Computed values

According to MACE-MPA-0 (machine-learned potential), Ba2PbSnO6 in P4/mmm has a lowest ω_opt(Γ) (< 0 if imaginary) of -69.56 1/cm.
According to GGA-PBE, Sn3GeSi2N8 in Pm (uniaxial strain ε = -1% along [001]) has a lattice parameter along the a axis of 8.241 Å, a lattice constant b of 3.205 Å, a unit-cell edge length c of 8.260 Å, a density of 5.138 g/cm^3, a mean nearest-neighbour distance of 1.854 Å and a shortest Ge–neighbor distance in the first coordination shell of 1.829 Å.
At the PBE+U level, DyEu4Cd24 in I-43m shows a lattice parameter along the a axis of 11.33 Å.
According to PBE+D3(BJ), Al2SeS in P-6m2 (remark: without LO-TO splitting) has a highest Γ-point phonon frequency of 483 1/cm.
According to GGA-PBEsol, a sheet of Ge2PBr (+1% biaxial strain in its plane) (remark: doubtful) has a reciprocal of the direction-averaged inverse hole effective mass of 0.280 mₑ.
According to GGA-PBE, defect chalcopyrite CdGa2Te4 (remark: doubtful) has a static relative permittivity of 13.2.
At the r2SCAN meta-GGA level, Cd3Y2In3 in P-6m2 (remark: doubtful: it includes the strain energy of another functional's geometry) shows a heat of formation of -0.14 eV/atom.
At the PBE+D3(BJ) level, CrVS4 in P-6m2 shows a heat of formation of -0.90 eV/atom.
At the r2SCAN meta-GGA level, MoNi3 in Pmmn shows a calculated bandgap of 0.00 eV.
At the GGA-PBEsol level, HfZrO4 in Cmmm (-1.5% isotropic strain within the (001) plane) shows a lattice parameter along the a axis of 6.725 Å, a lattice constant b of 6.739 Å, a unit-cell edge length c of 3.253 Å, a density of 7.517 g/cm^3, a mean nearest-neighbour distance of 2.061 Å and a shortest Hf–neighbor distance in the first coordination shell of 2.048 Å.
According to HSE06@PBE, GaAl2PAs2 in P3m1 has a calculated minimum direct band gap of 2.203 eV.
According to r2SCAN meta-GGA, GaAlSb2 in C2/m has a shortest Sb–neighbor distance in the first coordination shell of 2.803 Å and a largest Sb–ligand distance in the first coordination shell of 3.320 Å.
At the DFT-LDA level, Mn6RuPd in P-6m2 shows a mean density of states in a window of roughly ±0.2 eV centred on EF of 1.089 states/eV per atom.
According to AM05, GeSnO3 in Amm2 has a volume per atom of 13.8 Å³ per atom.
According to PET-OMat-S+D3(BJ) (machine-learned potential), Zr3Si3N8 in P-6 has a Hill shear modulus of 21.51 GPa, a modulus of elasticity (Hill average) of 60.37 GPa, an elastic stiffness coefficient c11 of 124.0 GPa, an elastic stiffness coefficient c12 of 115.0 GPa, an elastic stiffness coefficient c13 of 47.85 GPa and an elastic stiffness coefficient c33 of 281.4 GPa.
At the GGA-PBE level, LaAlO3 in I4/mcm shows a calculated bandgap of 3.59 eV. Experiment gives LaAlO3 (perovskite, R-3c) a band gap of 5.6 eV.
At the PBE+D3(BJ) level, MoReS4 in P-3m1 (at 2 GPa) shows a mean density of states in a window of roughly ±0.4 eV centred on EF of 0.438 states/eV per atom.
According to PET-OMat-S (machine-learned potential), In2Cu in Fm-3m (uniaxial strain ε = +1.6% along [001]) has a volume per atom of 21.7 Å³ per atom.
At the GGA-PBE level, RuCo2NiSi8 in C2/m (-1% isotropic strain within the (010) plane) shows a calculated bandgap of 0.00 eV.
According to GGA-PBEsol, rhombohedral CsGeCl3 (in the CsGeBr3 lattice) has a mean nearest-neighbour distance of 2.689 Å and an average Cl-site bond length (2 nearest neighbors) of 2.743 Å.
At the vdW-DF2 level, In3AlN3As in Pm shows a mean density of states in a window of roughly ±0.2 eV centred on EF of 0.166 states/eV per atom.
At the revPBE level, TaNb3O8 in C2/m (uniaxial strain ε = -2% along [100]) shows a mean density of states in a window of roughly ±0.4 eV centred on EF of 0.479 states/eV per atom.
At the HSEsol level, Bi3ScO6 in P3m1 shows a calculated bandgap of 2.33 eV.
At the GGA-PBE level, Sr2MgOsO6 in Fm-3m shows a net magnetic moment μ of 0.20 Bohr magnetons per atom.